First-principles data

We ran r²SCAN on CeBN2 (P-1) and found that its E_f is -1.54 eV per atom.
When MgPd6In (#107) is calculated with r²SCAN, the bare plasma frequency ω_pl is 3.62 eV, the square root of the mean-square Fermi velocity is 3.07 ×10⁵ m/s, the ρ_0 × λ is 15.9 ×10⁻¹⁶ Ω m², the lowest Drude plasma frequency is 3.07 eV, the maximum plasma frequency is 3.87 eV and the product of resistivity and electron mean free path along the most favourable axis is 14.0 ×10⁻¹⁶ Ω m².
We ran r²SCAN on Si64Se (P-43m) and found that its K is 93.5 GPa.
We ran r²SCAN+rVV10 on C5H6OS2 (#33) and found that its hole effective mass along b is 10 m_0, its hole eff. mass (c direction) is 14 m_0 and its hole effective mass along [100] is 36 m_0.
We ran r²SCAN+rVV10 on KLiSnS2 (C2/m) and found that its volume is 25.7 A^3/atom.
When MnTi2S4 (R3m) is calculated with r²SCAN, the per-atom electron population of the occupied Mn(3d) states is 5.3, the occupied Mn 3d band center relative to the Fermi level is -3.52 eV, the per-atom electron population of the occupied Ti(3d) states is 2.7, the occupied Ti 3d band center relative to the Fermi level is -2.86 eV, the per-atom electron population of the occupied S(3p) states is 4.8 and the occupied S 3p band center relative to the Fermi level is -4.05 eV.
When Mo2IrB2 (#58) is calculated with r²SCAN, the stiffness matrix element C44 is 193 GPa, the stiffness matrix element C55 is 190 GPa and the stiffness matrix element C66 is 146 GPa.
We ran r²SCAN on ordered ScTe0.75Se0.25 (#65) and found that its per-atom electron population of the occupied Se(4p) states is 4.7 and its occupied Se 4p band center relative to the Fermi level is -5.45 eV.